According to hybrid DFT (HSE06), a (100) slab of NpPd2Si2 [I4/mmm, no. 139] (4.0 Å thick layer) (remark: not the ground state) has an electronic DOS in a window of about ±0.2 eV centered on the Fermi energy of 0.533 states/eV per atom, a spin polarization around the Fermi energy of 4.02 % and a maximum site-projected spin moment of 3.766 μ_B.

According to DFT-PBEsol, a (100) film of BaAuSn (about 10 Å thick (on the ordered crystal's own axes), with Ge for the outermost Sn) has an electronic DOS in a window of about ±0.2 eV centered on the Fermi energy of 0.474 states/eV per atom.

At the DFT (LDA) level, a (001) slab of CuMoO4-III (17.4 Å thick layer) (remark: not the ground state; doubtful: the run may have ended in a false, metastable or unconverged electronic or spin state) shows an electronic DOS in a window of about ±0.2 eV centered on the Fermi energy of 0.439 states/eV per atom and a maximum site-projected spin moment of 0.000 μ_B.

According to HSEsol+SOC, MgZrCo2 [Fm-3m] has an electronic DOS in a window of about ±0.2 eV centered on the Fermi energy of 0.129 states/eV per atom.